cadmium diarsenide (CdAs₂) (space group I4₁22), -1.5% (110) biaxial strain / DFT-HSE06 / calculated bandgap 0.98 eV [experiment: unstrained CdAs2 (I4122): band gap = 1.0 eV (approximate value, crystalline)]
scandium yttrium nitride ScYN₂ (space group P2/m) / DFT-r2SCAN / atomic volume 13.1 A^3/atom